Computed values

When the reaction GeH3CH3(g) → GeH2CH3* + H* (dissociative adsorption) at two bonded surface atoms (bare Si and bare Si) on otherwise H-saturated Si(110) (surface supercell of 1.25 nm²) is calculated with rev-vdW-DF2//r2SCAN+rVV10 (remark: not checked against measurements), the adsorption energy before reaction (negative if bound) is -0.52 eV and the reaction energy from separated reactants to product is -2.23 eV.

We ran r2SCAN+rVV10 on W(NtBu)2(NMe2)2 adsorbed on bare Cu(111) (molecular adsorption, coverage 0.67 nm⁻²) (remark: this method missed its lab check) and found that its E<sub>ad</sub> (negative values indicate attraction to the surface) is -1.79 eV.

When an O atom (bonded to 3 In at 2.04 to 2.13 Å) (the lower in coupling of 2 such) in InGaZnO<sub>4</sub> (amorphous, low density, 4.75 g/cm³) (quenched, defect-free, sample ID 4) is calculated with r2SCAN with semicore states (remark: such values missed their lab check; a learned potential made the glass; the sign means little, as η is near 1), the NQCC C_Q for ¹⁷O is -3.34 MHz.

When an interstitial molybdenum atom in baddeleyite-type hafnium oxide (total magnetic moment 1 μB for q = +3 and 2 μB for q = +2, metastable configuration at q = +2) is calculated with DFT-r2SCAN (remark: a lower electronic state was found; the host also self-traps holes; such barriers missed their lab check, and real ones can be far lower), the ΔE<sub>b</sub> for hole capture, q = +2 (classical, from potential energy curves along the configuration coordinate) is 0.50 eV and the ΔE<sub>b</sub> for h⁺ capture (Marcus), initial charge state +2 is 0.25 eV.

When the etch step (*O)3SiCl + HF(g) → (*O)3SiF + HCl(g) (HF replacing Cl) on α-cristobalite SiO2(101) with 4.9 Cl per nm² (1.63 nm² cell) is calculated with r2SCAN+rVV10, the highest occupied level of the slab relative to the vacuum level before reaction is -8.57 eV, the energy of the lowest unoccupied state of the initial slab, referenced to vacuum is -1.77 eV and the difference in outward supercell dipole between the transition state and the starting surface (TS minus surface) is 0.11 e Å.

We ran RPBE//r2SCAN+rVV10 on a neutral Sn atom on Ge's site in Ge(111)-H surface (surface supercell of 1.25 nm²) (remark: r2SCAN+rVV10 missed its lab check) and found that its segregation energy from the eighth atomic layer to the top atomic layer (negative if favourable) is 0.08 eV, its segregation energy from the eighth atomic layer to the second atomic layer (negative if favourable) is -0.02 eV, its segregation energy from the eighth atomic layer to the third atomic layer (negative if favourable) is -0.04 eV and its segregation energy from the eighth atomic layer to the fourth atomic layer (negative if favourable) is -0.01 eV.

When an unsupported 6-cation-layer slab model of the brookite TiO<sub>2</sub> (100) surface (planes indexed in a 9.2 Å × 5.4 Å × 5.1 Å cell, 3 O → 2 N exchanges at a coverage of 1 per 28 Å² cell on each face) is calculated with r2SCAN+rVV10 (remark: not checked against measurements), the surface energy per unit area (mean of both faces, relative to the crystal and free NH3 and H2O at 0 K) is 4.05 J m⁻², the energy to replace 3 O of the bare film with 2 N, using NH<sub>3</sub> and producing H<sub>2</sub>O (negative if favored) is 4.657 eV, the vacuum-level difference ΔE<sub>vac</sub> between the two sides (absolute value) is 0.00 eV and the change in ionization potential relative to the bare film (from the bulk VBM, averaged over both surfaces) is -1.31 eV.

We ran DD-PBE0 on nitrogen incorporated in place of oxygen in an amorphous Ga-Zn-O network (Ga-to-Zn ratio of 5 to 1) (site: O, original bonds: O–Ga 1.81 Å, O–Ga 1.87 Å, O–Ga 1.96 Å) (remark: a learned potential made the glass; not checked against measurements, and a related check on crystals missed; one site in one model) and found that its energy of reaction of ½N<sub>2</sub> with the oxygen vacancy of charge 0 to give a filled site of charge -1 (Fermi level at the bottom of the conduction band, negative if energetically favourable) is -0.90 eV and its energy of reaction of ½N<sub>2</sub> with the oxygen vacancy of charge +2 to give a filled site of charge -1 (Fermi level at the bottom of the conduction band, negative if energetically favourable) is -3.66 eV.

We ran LDA on r2SCAN geometries on the γ-line for a rigid shift of 1/3[-12-10] on the (10-10) plane of hexagonal ruthenium (Ru) [P6<sub>3</sub>/mmc] (in-plane biaxial strain of +2% (positive = tensile)) (remark: not checked against measurements) and found that its γ<sub>us</sub> (normal relaxation only) is 1413 mJ/m².

We ran r2SCAN+rVV10 on Sn-doped anatase TiO<sub>2</sub> (1 Sn replacing Ti per 8 f.u.) (epitaxial (101) film at 0% misfit strain, P-42m symmetry, axes referred to the undistorted anatase cell) (remark: this method missed its lab check; r2SCAN+rVV10 missed a lab check of how strain shifts anatase's soft mode) and found that its soft-mode frequency ω<sub>s</sub> in the a direction is 127 cm⁻¹, its frequency of the b-polarised soft phonon is 127 cm⁻¹, its soft-mode frequency along the c axis is 309 cm⁻¹, its ratio of the soft-mode dielectric strength to the ionic permittivity along a is 0.15, its relative weight of the soft mode in the phonon part of the permittivity (E ∥ b) is 0.15 and its ratio of the soft-mode dielectric strength to the ionic permittivity along c is 0.37.

When a Ga atom (neighbours O at 1.80, 1.87 and 1.88 Å; H at 1.67 Å; nearest metal Zn at 3.04 Å; 1.67 Å from the defect) at an O vacancy holding one H (charge 0; as H on metal; the missing O was bonded to 3 In and 1 Ga; nearest metals In at 2.0 Å, Ga at 2.1 Å, In at 2.2 Å, In at 2.3 Å and Zn at 3.2 Å) in amorphous In-Ga-Zn oxide (In:Ga:Zn = 3:1:2) is calculated with HSE06 on r2SCAN geometries (remark: a learned potential made the glass; it may ionize in a larger cell; this form is never the stable one in HSE06), the integrated s spin density within the atom's PAW sphere is 0.011 electrons, the n<sub>p</sub>↑ − n<sub>p</sub>↓ within the atomic PAW sphere is 0.023 electrons and the net spin of d character in the atom's projector augmented-wave sphere is 0.006 electrons.

We ran ωB97M-V//ωB97X-D3(BJ) on the gas-phase dissociative electron attachment e⁻ + WF6(PMe3) → WF6⁻ + PMe3 (remark: not checked against measurements) and found that its 0 K thermochemical limit for the reaction is -2.56 eV.

When a tantalum vacancy defect in tetragonal ditantalum silicide (Ta<sub>2</sub>Si) [I4/mcm] is calculated with DFT-r2SCAN (remark: not checked against measurements), the ΔV<sub>m</sub> for basal-plane hops is 3.3 Å³, the harmonic TST attempt frequency (Vineyard) for basal-plane hops is 5.4 THz and the absolute value of the imaginary vibrational frequency at the transition state for diffusion within the basal plane is 2.4 THz.

When an O atom (bonded to 4 Zn at 1.95 to 1.99 Å) in non-crystalline In–Ga–Zn oxide with [In]:[Ga]:[Zn] = 1:1:4 (quenched, defect-free, sample ID 1) is calculated with LAK on r2SCAN geometries (remark: such values missed their lab check; a learned potential made the glass), the NQCC C_Q for ¹⁷O is 2.46 MHz.

When solid Ga(MeCN)Cl3 (molecular crystal, space group P21/c) is calculated with rev-vdW-DF2 (remark: this method missed its lab check on differences between like compounds), the ZPE correction to the sublimation energy is -2.2 kJ/mol.

We ran r2SCAN+rVV10 on rescaled rev-vdW-DF2 geometries on the Zn_Ni defect 0.2 Å beneath the Al/Ni-terminated (110) surface of NiAl (remark: the same calculation in rev-vdW-DF2 missed its lab check on pure metals) and found that its ΔE for host + Zn(s) → host with Zn replacing one Ni + Ni(s, ferromagnetic) is 0.41 eV and its solute segregation energy (zero at the corresponding site 4.2 Å deep, negative where this site is more stable) is -1.08 eV.

When an O atom (neighbours Ga at 1.86 Å (which has 4 O), In at 2.14 Å (5 O), In at 2.24 Å (7 O), In at 2.26 Å (4 O); 2.97 Å from the defect) at an O vacancy (charge +1; the missing O was bonded to 2 In and 1 Ga; nearest metals In at 1.8 Å, In at 2.1 Å, Ga at 2.6 Å, Ga at 3.2 Å and Ga at 3.4 Å) in amorphous ternary oxide containing indium and gallium in a mole ratio of 2 to 1 is calculated with DFT-r2SCAN (remark: a learned potential made the glass; this form is never the stable one in HSE06), the integrated s spin density within the atom's PAW sphere is 0.005 electrons and the n<sub>p</sub>↑ − n<sub>p</sub>↓ within the atomic PAW sphere is 0.036 electrons.

We ran DFT (LDA) on the noncentrosymmetric orthorhombic Pca2₁ polymorph of ZrO<sub>2</sub> ((001) thin film, +3% biaxial misfit strain, collective polarization reversal with O²⁻ moving across the cation layers, via space group Pbcm) (remark: the same calculation in r2SCAN+rVV10 missed its lab check; real films switch at far lower fields) and found that its intrinsic coercive field from the maximum slope of the switching path, forward is 12.7 MV/cm and its intrinsic coercive field for backward switching, from the steepest slope of the energy path is 12.7 MV/cm.

We ran r2SCAN+rVV10 on a free-standing (110) slab of polar orthorhombic (Pca21) Hf<sub>0.5</sub>Zr<sub>0.5</sub>O<sub>2</sub> with 8 cation layers (polar c axis, layer-by-layer Hf/Zr ordering, 1 adsorbed NH<sub>3</sub> per face per 37 Å² surface unit cell) (remark: not checked against measurements) and found that its eff. coordination no., cation layer 1 from the surface, avg. of both faces is 5.9, its eff. coordination no., cation layer 2 from the surface, avg. of both faces is 6.3, its eff. coordination no., cation layer 3 from the surface, avg. of both faces is 6.8 and its eff. coordination no., cation layer 4 from the surface, avg. of both faces is 6.8.

We ran r2SCAN+rVV10 on Y-doped wurtzite AlN with Y on 16.7% of cation sites ((0001) film, ε<sub>xx</sub> = ε<sub>yy</sub> = -1%, single SQS cell (Al<sub>40</sub>Y<sub>8</sub>N<sub>48</sub>)) and found that its average Born effective charge of Al perpendicular to the c axis is 2.57 e, its mean Z*<sub>33</sub> of Al (3 ∥ c) is 2.69 e, its average Born effective charge of Y perpendicular to the c axis is 3.24 e, its mean Z*<sub>33</sub> of Y (3 ∥ c) is 3.39 e, its average Born effective charge of N perpendicular to the c axis is -2.68 e and its mean Z*<sub>33</sub> of N (3 ∥ c) is -2.81 e.

We ran harmonic transition-state theory on r2SCAN+rVV10//rev-vdW-DF2 on Al(CH<sub>3</sub>)<sub>2</sub>* + MoCl<sub>5</sub>* → Al(CH<sub>3</sub>)<sub>2</sub>Cl* + MoCl<sub>4</sub>* on Mo(111) (remark: the same calculation in rev-vdW-DF2 missed its lab check on barriers; no saddle was found on the path; further bonds break past the saddle) and found that its log10 of the reverse rate coefficient in s⁻¹ per surface site at 300 °C, for unit coverages of the reacting species is 7.5.

When the isolated neutral N–Xe diatomic system (lowest-energy state found, zero impact parameter, as a function of c.m. collision energy) is calculated with scalar-relativistic r2SCAN (remark: not checked against measurements), the distance of closest approach at 1000 eV is 0.460 Å and the distance of closest approach at 3000 eV is 0.2939 Å.

We ran CCSD(T)//ωB97X-D3(BJ) on the gas-phase dissociative electron attachment e⁻ + GaCl2(OMe) → GaCl(OMe)⁻ + Cl (remark: not checked against measurements) and found that its 0 K thermochemical limit for the reaction is 1.54 eV.

We ran rev-vdW-DF2 on dimethylaminosilane on a clean nickel (111) surface (coverage 1.20 per nm², reacted: split into SiC2H8N (on Ni) and H (on Ni), 1 Si-H bond opened) (remark: the same calculation in r2SCAN+rVV10 missed its lab check) and found that its energy change on reactive adsorption of the gas-phase molecule (negative if exothermic) is -2.64 eV.